Simulation summary

| Compound | Space group | Case | Functional | Remark | Result |
|---|---|---|---|---|---|
| amorphous In-Ga oxide (In:Ga = 3:1) | - | In atom (neighbours O at 2.05, 2.08, 2.11, 2.13 and 2.33 Å; nearest metal Ga at 2.99 Å; 3.94 Å from the defect) at interstitial H (charge +1; as a hydroxyl; nearest metals In at 2.4 Å, In at 2.6 Å, In at 2.6 Å, In at 2.8 Å and In at 2.9 Å) | r2SCAN meta-GGA | not checked against measurements; a learned potential made the glass; without the cell's charged background, about 0.2 eV higher per unit of positive charge; with the core hole its sign may differ | initial-state In 1s binding-energy shift (relative to its element's mean in the defect-free film) 0.37 eV; initial-state In 1s binding-energy shift (relative to the same atom without the defect) 0.45 eV |
| O interstitial near the SiO₂/Si₃N₄ interface | - | 0.5 Å into the amorphous SiO2 from interface 2, bonded to 2 Si at charge +2, bonded to 2 Si at charge -2 | HSE06 hybrid DFT | one site in one model | net spin moment (charge state 0) 0.00 μB; length of the O atom's shortest bond, to Si (charge state 0) 1.612 Å; intrinsic atomic orbital (IAO) charge of the O atom (charge state 0) -0.91 e |
| bare (111)-oriented platinum surface | - | surface Pt atom (bonded to 9 Pt, and to Cl of the adsorbate; level with the adsorbate-free surface's top heavy atom; one of 3 alike) beside reacted Si2Cl6 (split into Cl3Si (on Pt), Cl2Si (on Pt) and Cl (on Pt)), coverage 0.94 per nm² | RPBE ΔSCF on r²SCAN+rVV10 geometries | its lab check passed, but had no case like this; other products may be lower | core-level Pt 4f7/2 binding energy (from the Fermi level, calibrated to one measured line) 70.96 eV; core-level Pt 4f7/2 binding-energy shift (relative to the substrate's own line) -0.11 eV |
| clean monoclinic HfO₂(-111) surface | - | C atom (in C4H10N; bonded to 2 H, N and C; one of 2 alike) of the adsorbed product of the step SiH2(NEt2)2 → SiH2(NEt2)* + NEt2*, coverage 0.76 per nm² | r²SCAN ΔSCF on r²SCAN+rVV10 geometries | not checked against measurements; the product may have lower forms | core-level C 1s binding-energy shift (relative to C bonded to 2 H, N and C in gaseous SiH2(NEt2)2) -1.33 eV; initial-state part of the C 1s shift (relative to C bonded to 2 H, N and C in gaseous SiH2(NEt2)2) -0.10 eV; final-state (screening) part of the C 1s shift (relative to C bonded to 2 H, N and C in gaseous SiH2(NEt2)2) -1.23 eV |
| Mg1 O1 | Fm-3m, No. 225 | Ag dopant on a Mg site, charge +1, spin 1, about Oh symmetry, nucleus: Mg with 6 O at 2.08 to 2.13 Å, 3.01 Å from the atom with the most spin, mean of 12 alike | HSE06 hybrid DFT | the sign means little, as η is near 1 | quadrupole coupling eQVzz/h of ²⁵Mg -1.41 MHz; field-gradient asymmetry η 0.94 |
| an O vacancy in amorphous In-Al-Zn oxide (In:Al:Zn = 3:1:2) | - | mean over sites | DD-PBE0 + transition-state theory with r²SCAN prefactors | a learned potential made the glass; not checked against measurements; leaves out hops that are too fast for the theory, which lowers the mean | log10 of the lowest-barrier hop's rate per second (charge +2, the vacancy moves, at 400 °C) 8.0 |
| ordered Hf₀.₅Zr₀.₅O₂ | Pc, No. 7 | complex formed by a F dopant on an O site and a Ti dopant on a Hf site, polar orthorhombic phase, Hf and Zr in alternate (001) planes, charge +2, spin 1/2, on the O site with 1 Hf and 2 Zr at a mean 2.11 Å, about C1 symmetry, nucleus: O with 1 Ti at 1.88 Å, 1 Zr at 2.28 Å and 1 Hf at 2.53 Å, 2.22 Å from the atom with the most spin | HSE06 hybrid DFT | - | principal ¹⁷O hyperfine value (smallest in size) 11.6 MHz; principal ¹⁷O hyperfine value (middle in size) 12.3 MHz; principal ¹⁷O hyperfine value (largest in size) -179 MHz; core-polarization part of the isotropic ¹⁷O hyperfine coupling 56.2 MHz |
| Ge(100)-2×1 saturated with one SH and one H per dimer (SH groups aligned on one side of the row) | - | band of the S-H stretch of SH bonded to Ge (mixed with the S-H stretch of weakly hydrogen-bonded SH bonded to Ge; 2 modes per cell) at the reacting site before the step S-H* + Hf(NMe2)4 → S-Hf(NMe2)3* + HNMe2, 1.3 nm² cell | DFT (PBEsol) | not checked against measurements | infrared intensity (per cell, field normal to the surface) 0.0 km/mol |
| a-In–Ga–Zn–O with cation ratio In:Ga:Zn = 2:1:2 | - | In atom (neighbours O at 2.04, 2.15, 2.30, 2.34 and 2.39 Å; H at 1.85 Å; nearest metal Zn at 3.03 Å; 1.85 Å from the defect) at an O vacancy holding two H (charge 0; as two H on metals; the missing O was bonded to 2 In and 1 Zn; nearest metals Zn at 2.0 Å, In at 2.1 Å, Zn at 2.9 Å, In at 3.1 Å and Zn at 3.4 Å) | r²SCAN ΔSCF | not checked against measurements; a learned potential made the glass; includes a lasting rearrangement of the glass | core-level In 3d binding-energy shift (relative to its element's mean in the defect-free film) 0.00 eV |
| monoclinic ZrO₂ | - | complex formed by a Ge dopant on a Zr site and a Sr dopant on a Zr site, charge -1, spin 1/2, about C1 symmetry, nucleus: O with 3 Zr at 2.06 to 2.14 Å, 2.71 Å from the atom with the most spin | DD-PBE0 on HSE06 geometries | this charge is never the stable one | isotropic ¹⁷O hyperfine coupling a -4.20 MHz; axial ¹⁷O hyperfine coupling b (A∥ = a + 2b) -3.24 MHz; quadrupole coupling eQVzz/h of ¹⁷O -0.56 MHz; net spin on the atom (in its Voronoi cell) 0.018 electrons |
| rearranged form of amorphous SiO2 with F | - | one impact of a neutral 50 eV Ar atom, incident along the normal, on a line that passes 0.81 Å from F at the top and 1.47 Å from Si 1.3 Å below the top, slab at 0 K, at the moment of the greatest force on the projectile | RPBE on r²SCAN geometries | not checked against measurements; one trajectory, not a mean; a learned potential made the glass | potential energy (relative to the slab at rest and the projectile far away) 14.16 eV |
| amorphous InGaZnO4 (cooled at 3 K/ps) | - | Zn atom (bonded to 3 O; to 4 O without the defect; 2.19 Å from the defect) at an O vacancy (charge +2; the missing O was bonded to 1 Ga and 2 Zn; nearest metals Zn at 2.2 Å, Ga at 2.7 Å, Zn at 2.8 Å, Zn at 3.0 Å and Ga at 3.5 Å) | HSE06 on r²SCAN geometries | such values missed their lab check; a learned potential made the glass; includes a lasting rearrangement of the glass | quadrupole coupling C_Q of ⁶⁷Zn 49.2 MHz |
| wurtzite AlN | P6₃mc, No. 186 | complex formed by a B dopant on an Al site and an Y dopant on an Al site, charge -1, spin 1/2, about Cs symmetry, nucleus: Al with 4 N at 1.88 to 1.92 Å and 1 B at 2.39 Å, 2.39 Å from the atom with the most spin, mean of 2 alike | HSE06 hybrid DFT | the sign means little, as η is near 1 | quadrupole coupling eQVzz/h of ²⁷Al 1.93 MHz; field-gradient asymmetry η 0.94 |
| HBr/GaAs(110) (0.7 molecules nm⁻² adsorbed on the clean surface) | - | 1.35 nm² cell | r²SCAN+rVV10 | - | mean Bader charge before the modification (surface Ga bonded to 1 Br of the added atoms) 0.68 e; mean Bader charge after the modification (surface Ga bonded to 1 Br of the added atoms) 0.92 e; mean length of the intact back bonds to As before the modification (surface Ga bonded to 1 Br of the added atoms) 2.416 Å; mean length of the intact back bonds to As after the modification (surface Ga bonded to 1 Br of the added atoms) 2.468 Å |
| zircon (ZrSiO₄) | - | complex formed by a La dopant on a Zr site and an Y dopant on a Zr site, in its lowest form at each charge | DD-r²SCAN | the supercell may bias an open shell's anisotropy; not checked against measurements | lowest principal value of the elastic dipole (positive if it expands the crystal) (charge 0) 37.3 eV; middle principal value of the elastic dipole (positive if it expands the crystal) (charge 0) 37.7 eV; highest principal value of the elastic dipole (positive if it expands the crystal) (charge 0) 48.8 eV |
| MgZnO₂ (Pmc2₁) with Hf replacing 3.12% of the Mg atoms, a dopant density of 6.6×10²⁰ cm⁻³ | - | ordered alloy, periodic array of neutral dopants, at the undoped r2SCAN lattice, no spin-orbit coupling | LAK on r²SCAN geometries | not checked against measurements | computed band gap of the undoped host 2.854 eV |
| C on O's site near the interface of amorphous SiO2 on amorphous InGaZnO4 | - | 2.5 Å into the amorphous InGaZnO4 from interface 2 | HSE06 hybrid DFT | one site in one model; one charge is only metastable; the glass itself may hold the carrier; includes a wider rearrangement of the stack; its depth differs with its charge; this method missed its lab check | transition level above valence band of amorphous InGaZnO4 (0/-1) 2.87 eV |
| Si/Ti-terminated C54-TiSi₂(131) with one Si atom 4.6 Å below the surface replaced by Nb | - | axes a < b < c | rev-vdW-DF2 | - | height of Nb above the clean surface's top atoms -4.75 Å; displacement of Nb from the lattice site 0.18 Å; distance from Nb to the nearest Ti 2.57 Å; distance from Nb to the nearest Si 2.65 Å; Bader charge of Nb 0.32 e; largest displacement of a host atom 0.11 Å |
| a bilayer of SnSSe (Se-Sn-S from the bottom) on SnS2 in AbC BcA stacking | - | sites lettered from the bottom, anions in capitals, strained to a common lattice | HSE06-D3(BJ) on r²SCAN+rVV10 geometries | not checked against measurements | electrostatic potential step (vacuum above minus below) -303.0 mV |
| supported Sb_3 cluster on hydroxylated α-Al₂O₃(0001) at a bridging-OH density of 15.3 nm⁻² | - | lowest flat-lying form | r²SCAN+rVV10 | the flat form isn't level | shortest Sb-Sb distance within the cluster 2.75 Å; shortest distance to a surface O atom 2.33 Å; net Bader charge on the cluster 0.01 e; net Hirshfeld spin moment on the cluster 0.8 μB; adhesion energy against the free cluster frozen in this shape (positive if bound) 1.04 eV |
| Ru(0001) with no preadsorbed species | - | band of the antisymmetric deformation of CH3 bonded to N (mixed with the umbrella of CH3 bonded to N; the higher in wavenumber of 2 such; 2 modes per cell) at the reacting site after the step SiMe3* → SiMe2* + Me* (earlier: SiMe3(NMe2) dissociates at its bond to NMe2), 1.0 nm² cell | r²SCAN+rVV10 | the product may have lower forms | share of the named motion in the band 75 % |
| a-In–Ga–Zn–O with cation ratio In:Ga:Zn = 3:1:2 | - | O atom (bonded to 2 In and 2 Zn; 3.04 Å from the defect) at an O vacancy holding one H (charge -1; as H on metal; the missing O was bonded to 1 In, 1 Ga and 2 Zn; nearest metals Ga at 2.0 Å, Zn at 2.1 Å, Zn at 2.1 Å, In at 2.5 Å and Ga at 3.3 Å) | r2SCAN meta-GGA | not checked against measurements; a learned potential made the glass; it may ionize in a larger cell; metals trap two of the electrons, and in HSE06 such forms are almost never as stable as charge +1; without the cell's charged background, about 0.2 eV higher per unit of positive charge; with the core hole its sign may differ | initial-state O 1s binding-energy shift (relative to its element's mean in the defect-free film) 0.14 eV; initial-state O 1s binding-energy shift (relative to the same atom without the defect) 0.06 eV |
| second transition state for Si-N bond cleavage in the silicon nitride cluster model Si(OH)₃-NHSiH₃ by HF in water | - | 2 further explicit waters, etchant at 1 mol/L, associative path; at this point: Si-N breaks | ωB97M-V/SMD//B3LYP-D4 | - | Si-N Wiberg bond order (bond to the leaving group) 0.22; intrinsic atomic orbital charge on the central Si 1.94 e; intrinsic atomic orbital charge on the leaving N -0.97 e |
| P-3m1 HfS₂ doped with 1.7×10^21 cm^-3 Nb on Hf sites (11.1% substitution) | - | bulk layered crystal, periodic array of neutral dopants, at the undoped r2SCAN+rVV10 lattice | r²SCAN+rVV10 | not checked against measurements | mean linear lattice strain if the cell were freed -0.382 %; lattice strain along c if the cell were freed -0.052 %; lattice strain perpendicular to c if the cell were freed -0.546 %; linear lattice strain per dopant density -2.30 Å³; computed change in the band gap from the dopants' lattice strain alone -0.040 eV |